Simulation summary

Q: What does PBEsol give for MnCo<sub>2</sub>Ni (P4/mmm)?
A: The magnetization M is 0.9 μB per atom.

Task: estimate the PBEsol result for MnFe<sub>3</sub>Ni<sub>12</sub> (P4/mmm) (uniaxial strain ε = +1% along [110]).
Answer: magnetization M 1.2 μB per atom

Q: What does r²SCAN give for MnFeB<sub>8</sub> (P2/m)?
A: The magnetization M is 0.1 μB per atom.

Task: estimate the LDA result for ScCrO<sub>4</sub> (I4<sub>1</sub>/amd) (ferromagnetic configuration).
Answer: magnetization M 0.2 μB per atom

Task: estimate the HSE06 result for MnFe<sub>4</sub>Pt<sub>3</sub> (Pm) (under biaxial strain of -1% in the (001) plane).
Answer: magnetization M 0.0 μB per atom

Task: estimate the HISS result for TmNiGe (P6<sub>3</sub>/mmc) (in the TmAuGe lattice).
Answer: magnetization M 0.7 μB per atom

Task: estimate the PBEsol result for Rh<sub>4</sub>Ni<sub>3</sub> (Cm).
Answer: magnetization M 0.3 μB per atom

Q: What does SCAN give for SrMnF6 (P312) (on the lattice of CaMnF6)?
A: The magnetization M is 0.4 μB per atom.

In the lab, Ni0.75Au0.25 (alloy, Fm-3m) shows a saturation moment per atom of 0.32 μB (quenched solid solution, from saturation magnetisation extrapolated to 0 K).
Q: What does PBEsol give for Ni<sub>3</sub>Au (Pm-3m)?
A: The magnetization M is 0.4 μB per atom.

Q: What does r²SCAN give for VIrCoSn (F-43m)?
A: The magnetization M is 0.8 μB per atom.

Q: What does PBEsol give for Ca<sub>2</sub>MnS<sub>3</sub> (C2/m) (under 2 GPa)?
A: The magnetization M is 0.0 μB per atom.

Task: estimate the optB88-vdW result for Ni<sub>7</sub>Pd<sub>2</sub> (P-31m).
Answer: magnetization M 0.6 μB per atom

Task: estimate the PBEsol result for CaCu<sub>3</sub>SiGe<sub>3</sub>O<sub>12</sub> (R-3).
Answer: magnetization M 0.1 μB per atom

Task: estimate the PBEsol result for tetragonal EuAuZn2Ge (I4mm, tetragonal).
Answer: magnetization M 1.4 μB per atom

Task: estimate the SOGGA result for CrAl<sub>2</sub> (Pnma) (ferromagnetic configuration).
Answer: magnetization M 0.5 μB per atom

Task: estimate the r²SCAN result for K<sub>2</sub>FeRuO<sub>6</sub> (R3m) (uniaxial strain ε = -0.5% along [0001]).
Answer: magnetization M 0.2 μB per atom